Calculated properties

## wurtzite AlN, zinc-hydrogen pair (Zn_Al–Hᵢ), charge -1, spin 1/2, about Cs symmetry, nucleus: H with 3 Al at 1.96 to 2.05 Å and 3 N at 2.07 to 2.14 Å, part of the defect and with the most spin
DD-PBE0 on HSE06 geometries results
remark: this charge is never the stable one
isotropic component of the ¹H hyperfine tensor: 1127 MHz
¹H anisotropic hyperfine constant b (A∥ = a + 2b): 1.23 MHz
net unpaired spin inside the atomic Voronoi polyhedron: 0.538 electrons

## α-Al₂O₃ (space group R3̄c), carbon-vacancy pair (C_Al–V_Al), charge +2, spin 2, about C1 symmetry, nucleus: O with 4 Al at 1.87 to 2.00 Å, 9.22 Å from the atom with the most spin
DD-PBE0 on HSE06 geometries results
remark: the ground state is unsure
¹⁷O isotropic hyperfine coupling constant: -8.00 MHz
¹⁷O dipolar hyperfine coupling T (A∥ = a_iso + 2T): -5.83 MHz
oxygen-17 quadrupole coupling constant (QCC): 3.15 MHz
net unpaired spin inside the atomic Voronoi polyhedron: 0.132 electrons

## gaseous PbO2, name: lead dioxide
binary-encounter-Bethe (BEB) theory on G0W0 levels//ωB97X-D3(BJ) results
remark: not checked against measurements; too low, as an outer core shell is left out
total electron-impact ionization cross section Q_ion(12 eV): 0.209 Å²
total electron-impact ionization cross section Q_ion(15 eV): 1.24 Å²
total electron-impact ionization cross section Q_ion(20 eV): 2.86 Å²
total electron-impact ionization cross section Q_ion(30 eV): 4.97 Å²
total electron-impact ionization cross section Q_ion(50 eV): 6.80 Å²
total electron-impact ionization cross section Q_ion(70 eV): 7.26 Å²

## reaction AlCl3* → AlCl2* + Cl* on Al-terminated γ-TiAl(110) precovered with 3.7 CH3CH(CH3)O per nm², 1.37 nm² of surface per periodic cell
harmonic transition-state theory on optB88-vdW//rev-vdW-DF2 results
remark: the same calculation in rev-vdW-DF2 missed its lab check on clean surfaces' barriers; the layer rearranges into a higher form than its reference, and a lower one may exist; an adsorbed state may be short-lived; the search may have missed a lower arrangement of the layer; no saddle, as the path falls straight to the products; may be too fast, as any rise to the separated fragments isn't counted
lg(k_fwd/s⁻¹) at 200 °C: 11.8
lg(k_fwd/s⁻¹) at 300 °C: 11.9
lg(k_fwd/s⁻¹) at 400 °C: 12.0